Within HSE06 + SOC, electrons in Cu2SiO3 (Cmc21) is found to have a S at carrier concentration 1e+18 cm⁻³ and T = 300 K of -458 μV/K, a S at carrier concentration 1e+19 cm⁻³ and T = 300 K of -264 μV/K, a S at carrier concentration 1e+20 cm⁻³ and T = 300 K of -96 μV/K and a S at carrier concentration 1e+21 cm⁻³ and T = 300 K of -24 μV/K.
Within r2SCAN, Ag3F4 (P63/m) (remark: may be too low, without LO-TO splitting) is found to have a maximum phonon frequency of 345 1/cm.
C10H10LiNO3 (C2) was studied in r²SCAN+rVV10 and r²SCAN (remark: signs depend on the cell's orientation), where its piezoelectric stress coefficient e34 equals 0.05 C m⁻² and its piezoelectric stress coefficient e36 equals 0.03 C m⁻².
CrInO3 (R-3) (temperature: 600 K) was studied in r²SCAN+U, where its phonon thermal conductivity in the a direction inside one 100 nm grain equals 4.3 W/mK, its intragrain lattice thermal conductivity along b for a grain size of 100 nm equals 4.3 W/mK and its lattice thermal conductivity κL of an individual 100 nm crystallite along the c axis equals 4.2 W/mK.